According to HSEsol, a 2D form of Y2MgH8 has an ionization potential of 7.57 eV. At the PBE0@PBE level, a sheet of Bi2Te3 (-0.5% biaxial strain in its plane) shows an ionization potential of 5.92 eV. At the DFT-r2SCAN level, a 2D form of TiSeTe (remark: doubtful) shows an ionization potential of 5.64 eV. At the DFT-PBEsol level, a 2D form of CdMnCl4 shows an ionization potential of 6.27 eV. According to BLYP+D3, a 2D form of Sb2S3 (diantimony trisulfide) (biaxial in-plane strain ε = +1%) has an ionization potential of 5.84 eV. According to DFT (LDA), a 2D form of Sn3HfSe6S2 has an ionization potential of 6.25 eV. According to DFT-PBE, a sheet of MoTe4Br (+2% uniaxial strain in its plane, at right angles to a shortest lattice vector, other dimensions held) has an ionization potential of 4.94 eV. According to HSE06+D3(BJ), a 2D form of ordered Sn0.5Ge0.5S2 has an ionization potential of 7.17 eV. At the HSE06@PBE level, a 2D form of BiSbS3 (biaxial in-plane strain ε = +1.5%) (remark: doubtful) shows an ionization potential of 6.57 eV. At the WC level, a sheet of YSnSbS4 (remark: doubtful) shows an ionization potential of 5.70 eV. According to revPBE+D3(BJ), a 2D form of BSb (boron antimonide) has an ionization potential of 4.53 eV. At the HSE06@PBE level, a sheet of Hf2ZrS6 shows an ionization potential of 6.87 eV. At the SCAN level, a sheet of As2S3 (-1% uniaxial strain in its plane, at right angles to a shortest lattice vector) shows an ionization potential of 6.00 eV. According to PBEsol+D3, a 2D form of GaS (gallium monosulfide) has an ionization potential of 6.16 eV. According to DFT-r2SCAN, a 2D form of MoSe2 (molybdenum(IV) selenide) (biaxial in-plane strain ε = +1%) has an ionization potential of 5.62 eV. According to HSE06@PBE, a 2D form of In4Te2SeS (remark: doubtful) has an ionization potential of 5.69 eV. At the DFT-PBEsol level, a sheet of Mg3Pb2SiCl18 shows an ionization potential of 7.89 eV. According to DFT-HSE06, a sheet of ZrTiSn2S8 (+3% biaxial strain in its plane) has an ionization potential of 7.31 eV. According to HSE06@PBE, a 2D form of SnZnO2 has an ionization potential of 5.96 eV. At the DFT-r2SCAN level, a 2D form of VS2 (vanadium(IV) sulfide) (biaxial in-plane strain ε = +1%) shows an ionization potential of 6.29 eV. According to DFT-PBEsol, a 2D form of Sn3S4Se2 (biaxial in-plane strain ε = +1%) (remark: doubtful) has an ionization potential of 6.21 eV. At the DFT-r2SCAN level, a 2D form of ordered WS0.5Se1.5 (remark: doubtful) shows an ionization potential of 5.31 eV. According to HSE06@PBE, a sheet of AlCl3 (+1% biaxial strain in its plane) has an ionization potential of 8.96 eV. At the HSE06@PBE level, a 2D form of Tl2S (dithallium sulfide) shows an ionization potential of 5.02 eV.